{"compound": "trigonal Zr8C3N3S2", "space_group": "P-3m1, #164", "method": "DFT (r2SCAN)", "average Bader volume per Zr atom [Å³]": 12.2, "average Bader volume per C atom [Å³]": 14.6, "average Bader volume per N atom [Å³]": 13.0, "average Bader volume per S atom [Å³]": 20.9}